DFT results

Compound & Space group & Case & Method & Remark & Result \\
\hline
LaNi2ZnAl4 & Immm & interstitial Ar & r2SCAN & - & single-atom argon binding energy in the host -5.36 eV; relaxation volume of one Ar interstitial 33.0 Å3; change in total magnetization of the cell upon insertion of one Ar atom 0.00 μ_B \\
La₂NiGa & P2₁/m, no. 11 & Arᵢ & r2SCAN & - & single-atom argon binding energy in the host -2.96 eV; relaxation volume of one Ar interstitial 30.1 Å3; change in total magnetization of the cell upon insertion of one Ar atom 0.00 μ_B \\
Ni₂Sn & P6₃/mmc, no. 194 & Arᵢ & r2SCAN & for that concentration alone, with the framework broken & single-atom argon binding energy in the host -6.11 eV \\
MgHf₃N₄ & Pm-3m, no. 221 & Arᵢ & r2SCAN & - & single-atom argon binding energy in the host -12.52 eV; relaxation volume of one Ar interstitial 23.3 Å3; change in total magnetization of the cell upon insertion of one Ar atom 0.00 μ_B \\
BaNiGe & Pnma, no. 62 & Arᵢ & r2SCAN & - & single-atom argon binding energy in the host -2.64 eV; relaxation volume of one Ar interstitial 31.4 Å3; change in total magnetization of the cell upon insertion of one Ar atom 0.89 μ_B \\